Q: What does r²SCAN give for a substitutional carbon impurity at the silicon site (C(Si)) in tungsten silicide W5Si3 (space group I4/mcm, No. 140) (Wyckoff position 4a of Si) (remark: not checked against measurements)?
A: The defect formation energy relative to the lowest-energy C site at the W-rich limit where a native defect becomes spontaneous is 0.28 eV, the defect formation energy relative to the lowest-energy C site at the Si-rich limit where a native defect becomes spontaneous is 1.04 eV and the formation energy relative to the most stable C site, at the midpoint of the chemical potential range is 0.28 eV.

Task: estimate the scalar-relativistic r2SCAN result for an isolated Ne⁰–Ga⁰ atom pair (lowest state found, referenced to the free atoms) (remark: not checked against measurements).
Answer: pair potential V(r) at r = 2.8 Å 0.027 eV

Task: estimate the HISS result for Sn on Ga's site near the interface of amorphous Al2O3 on amorphous InGaZnO4 (6.9 Å into the amorphous InGaZnO4 from interface 1) (remark: one site in one model; shallow levels aren't counted).
Answer: thermodynamically stable charge state for all Fermi levels in the gap of amorphous InGaZnO4 1 e

Q: What does r2SCAN+rVV10//PBE0-D3(BJ) give for the gas-phase reaction Ni(acac)2 → Ni(acac)(CH3) + CH3C(O)CHCO (acac: acetylacetonate) (remark: not checked against measurements; a ground state's spin is unsure)?
A: The enthalpy of reaction at 298 K is 301.9 kJ mol⁻¹.

Task: estimate the r²SCAN result for vacancy-mediated tungsten diffusion on the titanium sublattice in α-Ti (path: the lowest for long-range travel within one plane).
Answer: diffusion barrier 0.61 eV

Task: estimate the HSE06 on r2SCAN geometries result for a Ga atom (bonded to 4 O; 3.89 Å from the defect) at interstitial H (charge +1; as a hydroxyl; nearest metals Zn at 2.3 Å, Zn at 2.3 Å, Zn at 2.5 Å, In at 2.6 Å and Ga at 2.9 Å) in glassy InGaZnO4 (remark: such values missed their lab check; a learned potential made the glass).
Answer: quadrupole interaction constant C_Q of the ⁷¹Ga nucleus 15.1 MHz

Q: What does r²SCAN give for hydrogen interstitial (H_i) in amorphous In-Ga oxide with In:Ga = 2:1 (independent structural model 7 with 180 atoms) (remark: a learned potential made the glass; the activation energy is too high, to judge by measurements)?
A: The long-range migration barrier from the lowest-energy site, charge state +1 is 1.39 eV.

Task: estimate the transition-state theory on optB88-vdW//r2SCAN+rVV10 result for the reaction O-H* + MoO2Br2 → O-MoOBr2(OH)* on methylated amorphous SiO2 as a model for SiOCH, with 2.8 Si–CH3 nm⁻² and 1.4 OH nm⁻² (1.45 nm² supercell, gas pressure 10 Pa) (remark: r2SCAN+rVV10 missed its lab check on sticking probabilities; one patch of a glass that a learned potential made; the product can fall back, so it assumes a further step that takes 1 s; the slab may have a lower form; with estimated vibrations).
Answer: common logarithm of the net per-site reaction rate in s⁻¹ at 150 °C, competition from other reactions ignored -7.2, common logarithm of the net per-site reaction rate in s⁻¹ at 250 °C, competition from other reactions ignored -8.6, common logarithm of the net per-site reaction rate in s⁻¹ at 350 °C, competition from other reactions ignored -9.5 and common logarithm of the net per-site reaction rate in s⁻¹ at 450 °C, competition from other reactions ignored -10.2

Q: What does r2SCAN+rVV10 give for the etch step (*Ge)3GeF + H2O(g) → (*Ge)2GeF(OH) + *GeH (H2O breaking the Ge-Ge back bond) on H-Ge(111) surface with each top Ge atom singly terminated (1.25 nm² surface cell)?
A: The Ge-O distance at the transition state (a bond that the reaction forms) is 1.90 Å, the Ge-H distance at the transition state (a bond that the reaction forms) is 1.73 Å, the scissile O–H bond length in the transition structure is 1.28 Å, the scissile Ge–Ge bond length in the transition-state geometry is 3.21 Å and the lower bound on the imaginary frequency of the transition state is 910 cm-1.

Q: What does GGA-PBEsol give for the calcium aluminum silicide CaAl2Si2 (space group P-3m1, No. 164) (geometry optimized at the r²SCAN level)?
A: The ballistic conductance per unit area across the (0001) plane is 0.106 ×10¹⁵ S/m², the ballistic conductance per unit area across the (10-10) plane is 0.153 ×10¹⁵ S/m², the ballistic conductance per unit area across the (11-20) plane is 0.156 ×10¹⁵ S/m² and the ballistic conductance per unit area across the (10-11) plane is 0.146 ×10¹⁵ S/m².

Task: estimate the optB88-vdW//rev-vdW-DF2 result for BO adsorbed on the Si-terminated NiSi2(111) surface (remark: the same calculation in rev-vdW-DF2 missed its lab check).
Answer: formation energy relative to BH3(g), H2O(g) and H2(g) -1.35 eV

Task: estimate the HSE06 on r2SCAN geometries result for Sb on Si's site at the Frank partial of interstitial type in Si (space group Fd-3m, No. 227) (Burgers vector 1/3⟨111⟩, line along ⟨110⟩, fault plane (111), core structure: 5/7 ring, with every atom fourfold, one defect per 15.4 Å of line) (remark: the same calculation in r2SCAN missed its lab check).
Answer: defect–dislocation interaction energy, attraction counted as positive, Fermi energy 0.19 eV above the valence band edge 0.46 eV and defect–dislocation interaction energy, attraction counted as positive, Fermi energy 0.8 eV above the valence band edge 0.49 eV

Q: What does PBE0-D3(BJ)//ωB97X-D3(BJ) give for the gas-phase dissociation Ge(OH)(hfac) → Ge(hfac) + OH (hfac: hexafluoroacetylacetonato) (remark: not checked against measurements)?
A: The bond dissociation energy at 0 K is 3.64 eV.

Task: estimate the LDA result for rutile TiO2 with 2 Al for Ti and 1 O vacancy in 16 formula units (lowest arrangement found, (101) film at +1% biaxial strain, space group P1, the ideal rutile cell's axes) (remark: not checked against measurements; the rutile cell can't hold a distortion that may lower it; for one orientation of the dopants; the cell is polar, so this may be a frozen ferroelectric's response; undoped rutile TiO2 comes out much too soft; includes local shifts around the defects).
Answer: ionic contribution to the polarization based on formal charges 7.9 μC/cm2

Task: estimate the ωB97X-D3(BJ) result for gaseous AsCl2(NHMe) (name: dichloro(methylamino)arsine).
Answer: net atomic charge of arsenic in the Hirshfeld scheme 0.36 e, least positive Hirshfeld charge at a single Cl center -0.17 e, maximum Hirshfeld atomic charge q_max(Cl) -0.14 e and Hirshfeld charge on the methylamido ligand -0.05 e

Q: What does ωB97X-D3(BJ) give for gaseous SiMe3F⁺ (doublet, cation of: fluorotrimethylsilane)?
A: The zero-point energy is 3.020 eV.

Q: What does r2SCAN-D4//ωB97X-D3(BJ) give for the gas-phase ion-pair formation e⁻ + SnCl2(OtBu) → SnCl2⁻ + OtBu⁺ (rearranged) + e⁻ (remark: not checked against measurements)?
A: The thermodynamic threshold energy at 0 K is 5.73 eV.

Task: estimate the HSE06 on r2SCAN+rVV10 geometries result for Pbca Hf0.5Zr0.5O2 doped with 6.25% Sn on the cation sublattice plus 1.56% uncompensated vacancies on the O sublattice (no applied stress, one SQS realization with cell contents Hf15Zr15Sn2O63) (remark: not checked against measurements).
Answer: relative energy with respect to the ferroelectric Pca2_1 phase -3.2 meV per formula unit

Task: estimate the ωB97X-D3(BJ) result for gaseous Rh(acac)⁻ (doublet, anion of: (acetylacetonato)rhodium) (remark: a ground state's spin is unsure).
Answer: zero-point energy 3.035 eV

Task: estimate the B3LYP-D4/C-PCM with no outer waters result for aqueous [RuF4(H2O)2] (octahedral, triplet).
Answer: d_min(Ru–F) 1.881 Å, longest bonded Ru–F distance 1.919 Å and Ru–Ow bond distance 2.069 Å

Q: What does transition-state theory on RPBE//r2SCAN+rVV10 give for the reaction O-H* + (O)2Zr(NMe2)2* → (O)3Zr(NMe2)* + HNMe2 (later ligand exchange; following O-H* + Zr(NMe2)4 → O-Zr(NMe2)3* + HNMe2 and then O-H* + O-Zr(NMe2)3* → (O)2Zr(NMe2)2* + HNMe2; the grafted Zr is bonded to four O of the surface) on m-ZrO2(-111) surface hydroxylated with 4.5 bridge-bonded OH per nm² (1.33 nm² surface cell) (remark: r2SCAN+rVV10 missed its lab check on barriers; may be largely strain; the products lie above the transition state)?
A: The log10 of the rate coefficient in s⁻¹ for the barrier crossing out of an intermediate at 100 °C is 3.3, the log10 of the rate coefficient in s⁻¹ for the barrier crossing out of an intermediate at 200 °C is 5.2, the log10 of the rate coefficient in s⁻¹ for the barrier crossing out of an intermediate at 300 °C is 6.5 and the log10 of the rate coefficient in s⁻¹ for the barrier crossing out of an intermediate at 400 °C is 7.4.

Q: What does RPBE//rev-vdW-DF2 give for cyclo[CH2CH2CH2CHCH2CH2CHCH] adsorbed on Ir(111) (remark: the same calculation in rev-vdW-DF2 missed its lab check)?
A: The ΔE_form (ref. CH4(g) and H2(g)) is 8.97 eV.

Task: estimate the HSE result for a substitutional platinum impurity at the gallium site (Pt(Ga)) in monoclinic Ga2O3 (Ga site surrounded by 6 O atoms averaging 2.00 Å away, m_tot(q = 0) = 1 μB, m_tot(q = -1) = 0 μB).
Answer: generalised configuration coordinate offset ΔQ between the 0 and -1 charge states 3.00 amu^½ Å and largest atomic displacement between the 0 and -1 charge states 0.46 Å

Task: estimate the RPBE//rev-vdW-DF2 result for an adlayer of iPr-dad on Co/Si-terminated CoSi(100) (1.56 nm² cell, iPr-dad: 1,4-diisopropyl-1,4-diazabutadiene) (remark: not checked against measurements; a forced packing, past saturation).
Answer: average adsorption energy per adsorbate at a coverage of 3.2 nm⁻² (negative if bound) 2.20 eV